When a surface Ru atom (bonded to 9 Ru, and to O of the adsorbate; level with the adsorbate-free surface's top heavy atom) beside intact adsorbed BuOH on adsorbate-free Ru(0001) (coverage 0.99 per nm²) is calculated with r²SCAN ΔSCF on r²SCAN+rVV10 geometries (remark: its lab check passed, but had no case like this), the Ru 3d5/2 XPS peak position on a Fermi-referenced binding-energy scale calibrated with one measured line is 279.82 eV, the Ru 3d5/2 BE shift from the substrate signal is -0.17 eV, the Ru 3d5/2 CLS in the initial-state approximation, relative to the substrate peak is -0.13 eV and the final-state term of ΔE_B(Ru 3d5/2) relative to the substrate peak is -0.04 eV.